DFT results

At the r2SCAN level, substitutional tin on the thallium site in TlKTe2 (space group I4/mcm, #140) (1 in 8) shows a unit-cell edge length a of 8.728 angstrom, a cell length c of 7.470 angstrom, a mean dopant-site bond length (CN = 4) of 2.810 angstrom and a relative change in volume per atom of -0.671 %.
According to PBEsol, PdCo3Ti4 (space group R-3m, #166) has a lowest zone-center optical phonon frequency (negative if imaginary) of 55.07 cm^-1.